{"compound": "Sr3MnTiO7", "space_group": "I4mm", "method": "r2SCAN meta-GGA", "bulk modulus [GPa]": 154}
{"compound": "Ti5GaSb2", "space_group": "I4/mcm", "method": "r2SCAN meta-GGA", "formation energy [eV per atom]": -0.62}
{"compound": "Al1 N3 Si1 Sr1", "space_group": "Cc", "system": "(1 1 0) surface", "method": "r2SCAN meta-GGA", "remark": "may be polar", "surface energy [J/m²]": 1.62}
{"compound": "Co1 Fe4", "space_group": "I4/mmm", "method": "r2SCAN meta-GGA", "volume [Å³ per atom]": 11.5}